DFT results

[ωB97M-V//ωB97X-D3(BJ)] gas-phase electron-impact dissociative ionization IrI(CO) + e⁻ → CO⁺ + IrI + 2e⁻ (remark: not checked against measurements; a ground state's spin is unsure): thermochemical threshold energy at 0 K = 16.46 eV
[ωB97M-V//ωB97X-D3(BJ)] the gas-phase ion-pair formation e⁻ + SiH(NEt2) → SiH⁻ + NEt2⁺ (rearranged) + e⁻ (remark: not checked against measurements): thermochemical threshold energy at 0 K = 8.01 eV
[CCSD(T)//ωB97X-D3(BJ)] O⁻ production by DEA to gas-phase OsOF3 with OsF3 as the neutral fragment (remark: not checked against measurements; some of this molecule's thresholds have a large triples correction): thermochemical threshold energy at 0 K = 4.05 eV
[r2SCAN-D4//ωB97X-D3(BJ)] gas-phase ion-pair formation e⁻ + RhCp(chd) → RhCp⁻ + chd⁺ + e⁻, chd: 1,3-cyclohexadiene (remark: not checked against measurements; the double hybrid and the other functionals disagree): thermochemical threshold energy at 0 K = 10.52 eV
[r2SCAN-D4//ωB97X-D3(BJ)] gas-phase dissociative ionization e⁻ + IrCp(C2H4)(CO) → IrCp(CO)⁺ + C2H4 + 2 e⁻ (remark: not checked against measurements): thermochemical threshold energy at 0 K = 9.71 eV
[B2GP-PLYP-D3(BJ)//ωB97X-D3(BJ)] the gas-phase dissociative ionization e⁻ + SiH2(SMe) → SiH2 + SMe⁺ + 2 e⁻ (remark: not checked against measurements): thermochemical threshold energy at 0 K = 11.90 eV
[PBE0-D3(BJ)//ωB97X-D3(BJ)] gas-phase dissociative ionization e⁻ + Mo(cod)(CO)4 → Mo(cod)(CO)3⁺ + CO + 2 e⁻, cod: 1,5-cyclooctadiene (remark: not checked against measurements): thermochemical threshold energy at 0 K = 8.55 eV
[PBE0-D3(BJ)//ωB97X-D3(BJ)] SiH3O⁺ (rearranged structure) + GeCl3⁻ ion-pair channel of electron collisions with GeCl3(OSiH3) in the gas phase (remark: not checked against measurements): thermochemical threshold energy at 0 K = 6.67 eV
[PBE0-D3(BJ)//ωB97X-D3(BJ)] gas-phase ion-pair formation e⁻ + B(NMe3) → B⁻ + NMe3⁺ + e⁻ (remark: not checked against measurements): thermochemical threshold energy at 0 K = 8.18 eV
[ωB97M-V//ωB97X-D3(BJ)] the gas-phase dissociative ionization e⁻ + Mo(EtCp)(CO) → Mo(CO) + EtCp⁺ + 2 e⁻ (remark: not checked against measurements; a ground state's spin is unsure): thermochemical threshold energy at 0 K = 12.06 eV
[B2GP-PLYP-D3(BJ)//ωB97X-D3(BJ)] the gas-phase dissociative ionization e⁻ + SiMe3(OiPr) → SiMe3 + OiPr⁺ (rearranged) + 2 e⁻ (remark: not checked against measurements): thermochemical threshold energy at 0 K = 10.71 eV
[ωB97M-V//ωB97X-D3(BJ)] the gas-phase dissociative electron attachment e⁻ + Si(OH)3 → Si(OH)2 + OH⁻ (remark: not checked against measurements): thermochemical threshold energy at 0 K = 1.51 eV